Formula & Symmetry & System & Method & Result \\
\hline
Ga6AlAs4Sb3 & P1 & - & vdW-DF3-opt2 & calculated gap between filled and empty levels 0.044 eV \\
Sr$_4$Cd$_2$BiSb$_3$ & Cm & - & hybrid DFT (HSE06) & energy of formation -0.94 eV per atom \\
ordered W$_{0.4}$Mo$_{0.6}$S$_{0.8}$Se$_{1.2}$ & Cm & neutral antisite Se on the W sublattice ($\mathrm{Se_{W}}$) (next to 2 S and 4 Se), 30-atom host supercell & DFT (LDA) & calculated widest gap near the Fermi level 0.329 eV; calculated gap between filled and empty levels 0.102 eV \\
half-Heusler VRuSb & F-43m & (110) surface, 6.3 Å film & HISS & calculated smallest direct gap 0.817 eV \\